First-principles data

According to DFT (PBE), AgSi$_3$ (No. 187) has a crystal density of 5.071 g/cm³, a mean nearest-neighbor separation of 2.761 Å, a lattice parameter along the a axis of 2.761 Å, a lattice constant c of 9.527 Å and an average distance from the Ag site to its 12 nearest neighbors of 2.858 Å.

At the DFT (PBEsol) level, NiZn (No. 166) shows a crystal density of 8.848 g/cm³, a mean nearest-neighbor separation of 2.495 Å, a lattice parameter along the a axis of 2.596 Å, a lattice constant c of 11.97 Å and a shortest Ni–X distance (X any atom) of 2.495 Å.

At the DFT (PBEsol) level, GeSn$_2$SSe$_2$ (No. 156) shows a crystal density of 5.783 g/cm³, a mean nearest-neighbor separation of 2.792 Å, a lattice parameter along the a axis of 4.054 Å, a lattice constant c of 10.09 Å and an average distance from the Ge site to its 6 nearest neighbors of 2.785 Å.

According to DFT (PBEsol), Ca$_3$NbO$_4$ (No. 221) has a crystal density of 4.648 g/cm³, a mean nearest-neighbor separation of 2.313 Å, a lattice parameter along the a axis of 4.626 Å and an average distance from the Nb site to its 6 nearest neighbors of 2.313 Å.

At the DFT (PBEsol) level, Bi$_2$RuAlO$_6$ (No. 148) shows a crystal density of 9.296 g/cm³, a mean nearest-neighbor separation of 2.020 Å, a lattice parameter along the a axis of 5.590 Å, a lattice constant c of 12.71 Å and an average distance from the Ru site to its 6 nearest neighbors of 2.050 Å.

According to DFT (PBE), Ga3AlPSb3 (Cm) has a crystal density of 4.763 g/cm³, a mean nearest-neighbor separation of 2.538 Å, a lattice parameter along the a axis of 14.14 Å, a length of lattice vector b of 4.278 Å, a lattice constant c of 7.403 Å and a β angle of the conventional unit cell of 100.1 degrees.

According to DFT (PBEsol), PdNiSi$_2$ (No. 31) has a crystal density of 6.930 g/cm³, a mean nearest-neighbor separation of 2.334 Å, a lattice parameter along the a axis of 3.390 Å, a length of lattice vector b of 5.366 Å, a lattice constant c of 5.830 Å and an average distance from the Pd site to its 10 nearest neighbors of 2.574 Å.

According to DFT (PBE), ZnBi$_2$SnO$_6$ (No. 8) has a crystal density of 7.720 g/cm³, a mean nearest-neighbor separation of 2.039 Å, a lattice parameter along the a axis of 5.953 Å, a length of lattice vector b of 5.776 Å, a lattice constant c of 8.751 Å and a β angle of the conventional unit cell of 93.78 degrees.